DFT results

crystal  space group  system  theory  remark  result  expt.
Pd3Cu  I4/mmm  (100) surface, 3.8 Å film  MEAM (force field)  -  E_surf 1.62 J/m²  -
hafnium tungsten titanium oxide HfWTi2O8  Pmm2  -  r2SCAN meta-GGA  -  electronic density of states near the Fermi level (within about 0.4 eV) 0.133 states/eV per atom  -
lanthanum chloride LaCl3  -  (0001) surface slab, slab thickness of about 9 Å  WC  -  computed minimum direct energy gap 3.638 eV  -
Cu2GeSe3  Cc  neutral Cu vacancy (site 1 of 2), 36-atom cell  r2SCAN meta-GGA  -  average outward relaxation of the first-neighbor shell around the defect -0.085 angstrom; maximum change in position of a host atom 0.125 angstrom  -
WMo3Se4Te4  P3m1  Bi atom occupying a Te lattice site (site 2 of 4), 1 in every 12 substituted  DFT-LDA  doubtful  net spin magnetic moment per cell 0.001 μB; highest spin magnetic moment among all atomic sites 0.000 μB  -
cobalt platinum nickel silicide CoPt2NiSi4  Pm  ε_biaxial = +0.5%, strain plane (001) in the ordered-cell basis  DFT (PBE)  -  lattice constant a 5.400 angstrom; unit-cell parameter b 3.445 angstrom; lattice constant c 5.880 angstrom  -
beta-Nb3Br8  -  ultrathin sheet, layer count 2  PBE+D3(BJ)  -  ionization potential 4.49 eV  -
Mo3S4SeTe  Cm  ultrathin sheet, layer count 2  PBE+D3(BJ)  doubtful  ionization potential 4.65 eV  -
Ga2SeS  P3m1  Br substituting for Se (site 1 of 2), 1 in 8  PBE+D3(BJ)  -  lattice constant a 3.709 angstrom; lattice constant c 15.60 angstrom; avg. dopant–NN distance (3 neighbors) 2.680 angstrom; change in average atomic volume 0.670 %  -
lithium sulfide Li2S  Immm  neutral Li on the S site, biaxial ε∥ = +3.6% on (110), 24 atoms/cell  DFT (PBEsol)  -  net spin magnetic moment per cell 1 μB; highest spin magnetic moment among all atomic sites 0.044 μB  -
WSSe  P3m1  ultrathin sheet, number of layers: 1  PBE+D3(BJ)  -  cleaving energy 0.58 J/m²  -
BaHgPb  C2/m  (001) surface, 18.3 Å film  DFT (PBEsol)  -  WF 2.85 eV  -
melilite-type Ba2ZnGe2O7  -  neutral O monovacancy (next to 1 Ge), 24-atom cell, μi = μi(pure element)  SevenNet-0+D3(BJ) (machine-learned potential)  -  E_f 3.68 eV  -
orthorhombic NiGe  Pnma  (010) surface, 5.2 Å film  DFT (PBE)  -  WF 4.44 eV  -
NaCl-type TlBr  -  -  DFT (PBE)  -  computed largest Eg near the Fermi energy 2.302 eV; computed electronic gap between occupied and empty levels 2.302 eV  TlBr (cubic, Pm-3m): band gap = 2.68 eV (298 K)
GeSiP2  Cm  sheet, 1 layer  r2SCAN+D3(BJ)-ATM  doubtful  cleaving energy 0.34 J/m²  -
diamond cubic Si  Fd-3m  (111) surface, 12.6 Å film, hydrogen-capped  r2SCAN meta-GGA  -  computed minimum direct energy gap 2.071 eV  bulk Si (Fd-3m): smallest direct gap = 3.45 eV (low temperature)
Ba3ZrHf2O9  P4/mmm  Ga substituting for Hf, 1 in 4  DFT-LDA  -  lattice constant a 4.109 angstrom; lattice constant c 12.28 angstrom; avg. dopant–NN distance (6 neighbors) 2.015 angstrom; change in average atomic volume -1.745 %  -
fcc Cu  -  substitutional Al dopant, 1 in every 27 substituted  PET-OMAD-S (machine-learned potential)  -  energy of substitution -0.68 eV  -
gallium aluminum phosphide GaAl5P6  C222  neutral interstitial P, cell size N_atoms = 24  r2SCAN+D3(BJ)  doubtful  net spin magnetic moment per cell 0.957 μB  -
2H-GaS  -  ultrathin sheet, layer count 2  PBE+D3(BJ)  -  CBM depth below vacuum 3.87 eV  -
HInO2 (100) surface  Pmn21  film thickness 9.9 Å  AM05  doubtful: it includes the strain energy of another functional's geometry  E_surf 1.23 J/m²  -
CsAuSe  Cmcm  -  HSE06@PBE  -  computed largest Eg near the Fermi energy 2.594 eV; computed electronic gap between occupied and empty levels 2.594 eV  -
TiGeSi (001) surface  C2/c  film thickness 10.7 Å  DFT-LDA  -  WF 4.12 eV  -